Computed values

amorphous In-Ga-Zn-O (In:Ga:Zn = 1:3:2), Zn atom (bonded to 4 O; 3.52 Å from the defect) at interstitial H (charge +1; as a hydroxyl; nearest metals Zn at 2.5 Å, Zn at 2.5 Å, In at 2.6 Å, In at 2.7 Å and In at 2.8 Å) by LAK on r²SCAN geometries (remark: such values missed their lab check; a learned potential made the glass) → zinc-67 quadrupolar coupling C_Q 35.4 MHz
non-crystalline ZrO$_{2}$ layer over a non-crystalline Al$_{2}$O$_{3}$ underlayer, O atom (bonded to 2 Zr at 1.97 to 2.00 Å with an angle of 142°; 5.4 Å from the defect's centre; 5.1 Å into the amorphous ZrO2 from the other interface) at an O vacancy (charge 0; 1.8 Å into the amorphous ZrO2 from the interface) in a stack by HSE06 ΔSCF (remark: atoms' shifts narrowly missed their lab check; one small model of the interface) → O 1s BE shift (reference: mean peak position inside the amorphous ZrO$_{2}$, defect absent) -0.42 eV
non-crystalline InGaZnO$_{4}$ formed by cooling at 270 kelvin per picosecond, O atom (bonded to 2 In and 2 Zn; 2.72 Å from the defect) at an O vacancy with one H 4.0 Å away (charge +1; as H on metal; the missing O was bonded to 1 In and 2 Zn; the metals nearest to the vacant site are Zn at 1.8 Å, In at 2.2 Å, Zn at 2.3 Å, In at 2.8 Å and Ga at 3.1 Å) by LAK on r²SCAN geometries (remark: such values missed their lab check; a learned potential made the glass; includes a lasting rearrangement of the glass; the sign means little, as η is near 1) → electric quadrupole coupling constant C_Q of the O-17 nucleus -2.21 MHz
carbon [Fd$\bar{3}$m], hydrogen–beryllium defect pair (H$_{i}$–Be$_{C}$), spin state with total moment 1 μB for defect charge 0 and 0 μB for defect charge -1 by HSE (remark: such energies were too low in their lab check) → vertical emission energy for recombination of a conduction band electron with the defect in charge state 0 4.16 eV, vertical optical ionization energy, electron to the conduction band, initial charge state -1 4.76 eV, classical (Franck-Condon) emission energy for radiative hole capture at charge -1 0.54 eV, E$_{abs}$ for hole photoemission to the valence band from q = 0 (vertical) 1.14 eV
polar o-phase (Pca21) Hf$_{0.5}$Zr$_{0.5}$O$_{2}$ (111) layer between two grounded Pt (111) contacts, 6 cation planes thick, ordered alloy, fcc Pt strained to fit the film, abrupt single-domain model, polarization counted from cubic fluorite, with W in place of all the outermost cations and 1 O added for each outermost cation at its top interface, polarized toward the top interface by PBEsol on r²SCAN+rVV10 geometries (remark: the same calculation in HSE06 missed its lab check; an electrode reconstructed; the film became distorted at an interface) → electron barrier height for polarization directed away from the interface 2.04 eV, n-type SBH (polarization into the interface) 1.63 eV, hole injection barrier at the electrode from which the polarization points away 2.06 eV, p-type SBH (polarization into the interface) 2.46 eV
bare α-Al2O3(0001), O atom (bonded to C, and to Al of the surface) of intact adsorbed HCHO, coverage 0.73 per nm² by r²SCAN+rVV10 → O-C bond distance 1.36 angstrom, distance from adsorbate O to the bonded surface Al atom 1.75 angstrom, perpendicular height above the outermost heavy atom of the adsorbate-free substrate 2.0 angstrom
cubic boron arsenide [F$\bar{4}$3m], scandium substituting for boron, spin state with total moment 1 μB for defect charge +1 and 0 μB for defect charge 0 by r²SCAN (remark: it has rearranged away from the named sites; one charge would lose its carrier to a band; such values missed their lab check) → effective vibrational energy ħΩ of the charge +1 state along the +1/0 configuration coordinate 15 meV, relaxation energy in charge state 0, from the equilibrium geometry of charge state +1 0.36 eV, S (q = 0, from the q = +1 geometry) 20, effective vibrational energy ħΩ of the charge 0 state along the +1/0 configuration coordinate 18 meV, photoluminescence linewidth at 0 K for recombination of a conduction-band electron with the defect in charge state +1 0.10 eV
NaCl-type AlN with 12.5% Li and 12.5% Ta substitution on the cation sublattice, cell and ions relaxed to zero stress, single Al$_{36}$Li$_{6}$Ta$_{6}$N$_{48}$ SQS cell by HSE06 on r²SCAN+rVV10 geometries (remark: not checked against measurements) → VBM position with the wurtzite VBM as zero, anion-aligned -0.99 eV, conduction-band offset relative to the wurtzite phase, aligned at the anions 0.05 eV
wurtzite gallium nitride, hydrogen–tin defect pair (H$_{i}$–Sn$_{Ga}$), charge +1, spin 1/2, about Cs symmetry, nucleus: Sn with 3 N at 2.07 to 2.08 Å, part of the defect and with the most spin by PBEsol on HSE06 geometries (remark: this charge is never the stable one) → Voronoi spin population of the atom 0.353 electrons
HfO2/SiO2 on Si0.75Ge0.25(001) strained to Si, Si atom (bonded to 3 Si at 2.30 to 2.33 Å; 2.6 Å from the defect's centre; 4.6 Å into the Si0.75Ge0.25 from the Si0.75Ge0.25/SiO2 interface at the channel's upper face) at C on Si's site with added H (charge -1; 3.0 Å into the Si0.75Ge0.25 from the Si0.75Ge0.25/SiO2 interface at the channel's upper face) in a stack by r²SCAN ΔSCF on HSE06 geometries (remark: atoms' shifts narrowly missed their lab check; one small model of the interface; the alloy is an ordered stand-in; the frozen core made Si's shifts 12% too large in test molecules) → ΔE$_{B}$(Si 2p) relative to the same atom in the defect-free system -1.56 eV
β-Si3N4(0001) with 6.0 OH and 6.0 NH per nm², N atom (in C16H40N4Ta, which has no bond to the surface; bonded to C and Ta) of reacted Ta(NtBu)(NEt2)3 (turned into C16H40N4Ta (with H from the slab, with no bond to the surface)), coverage 0.67 per nm² by PBEsol ΔSCF on r²SCAN+rVV10 geometries (remark: not checked against measurements; the surface is metastable, as it has a lower form; other products may be lower) → core-level N 1s binding-energy shift (relative to N bonded to C and Ta in gaseous Ta(NtBu)(NEt2)3) 1.22 eV
one Pd atom filling a single Si vacancy 0.6 Å beneath the Co/Si-terminated (100) facet of CoSi by rev-vdW-DF2 (remark: this method missed its lab check on pure metals) → E$_{segr}$ from a like site at 4.4 Å depth to this site (negative if exothermic) -0.49 eV